First-principles data

[EAM (force field)] CuPt (112̄0) surface in P6̄m2, 5.5 Å thick layer: surface energy = 2.57 J/m2
[LDA] NiFeMn (112̄0) surface in P3m1, 3.6 Å thick layer (remark: doubtful: it includes the strain energy of another functional's geometry): surface energy = 3.46 J/m2
[PBEsol] L10 FePt in P4/mmm, (101) surface, 13.1 Å film: surface energy = 2.11 J/m2
[PBEsol] GeSi₃C₃Sn (112̄0) surface in R3m, 6.7 Å thick layer: surface energy = 1.16 J/m2